First-principles data

vdW-DF3-opt2 run on Sn3Ge13 (Cm), Tl substituting for Sn (site 3 of 3), 1 in 6 finished: calculated energy separation between the highest filled and lowest empty states = 0.000 eV
DFT-HSE06 run on Y4Ru6SiGe9 (P-1), close pair finished: calculated energy separation between the highest filled and lowest empty states = 0.000 eV